Calculated properties

bimolecular oxidative-addition reaction between CuI(g) and CH3CH2I(g) producing Cu(C2H5)I2(g) / r²SCAN-D4//ωB97X-D3(BJ) (remark: the same calculation in ωB97M-V missed its lab check on transition metals' reaction enthalpies; a species has a lower, rearranged form; the path may end in a higher isomer of the product; a species is a high-lying triplet, not what would really form) / enthalpy change of the reaction at 298 K: -18.2 kJ/mol
the gas-phase ligand exchange HfF4 + SiCl4 → HfClF3 + SiCl3F / CCSD(T)//ωB97X-D3(BJ) (remark: not checked against measurements) / enthalpy change of the reaction at 298 K: -34.0 kJ/mol
protonolysis reaction Ta(CH3)3Cl2(g) + CH3CH2OH(g) → Ta(CH3CH2O)(CH3)2Cl2(g) + CH4(g) / PBE0-D3(BJ)//ωB97X-D3(BJ) (remark: the same calculation in ωB97M-V missed its lab check on transition metals' reaction enthalpies) / enthalpy change of the reaction at 298 K: -173.6 kJ/mol
gas-phase protolysis Pt(MeCp)(CH3)F2 + HF → Pt(MeCp)F3 + CH4 / r²SCAN-D4//ωB97X-D3(BJ) (remark: the same calculation in ωB97M-V missed its lab check on transition metals' reaction enthalpies) / enthalpy change of the reaction at 298 K: 36.2 kJ/mol
the gas-phase protolysis WBr5 + PH3 → W(PH2)Br4 + HBr / PW6B95-D3(BJ)//ωB97X-D3(BJ) (remark: the same calculation in ωB97M-V missed its lab check on transition metals' reaction enthalpies; strong spin-orbit coupling is left out) / enthalpy change of the reaction at 298 K: 32.6 kJ/mol
metathesis reaction MoF6 + In(CH3)3 → Mo(CH3)F5 + In(CH3)2F in the gas phase / PBE0-D3(BJ)//ωB97X-D3(BJ) (remark: not checked against measurements) / enthalpy change of the reaction at 298 K: 5.8 kJ/mol
gas-phase protolysis Ni(Me-amd)2 + HI → Ni(Me-amd)I + HMe-amd, HMe-amd: N,N'-dimethylacetamidine, Me-amd: N,N'-dimethylacetamidinate / r²SCAN-D4//ωB97X-D3(BJ) (remark: the same calculation in ωB97M-V missed its lab check on transition metals' reaction enthalpies) / enthalpy change of the reaction at 298 K: -36.0 kJ/mol
gas-phase ligand exchange W((CH3)3CN)2(N(CH3)2)2 + AlH3 → WH((CH3)3CN)2(N(CH3)2) + AlH2(N(CH3)2) / PBE0-D3(BJ)//ωB97X-D3(BJ) (remark: not checked against measurements) / enthalpy change of the reaction at 298 K: -32.1 kJ/mol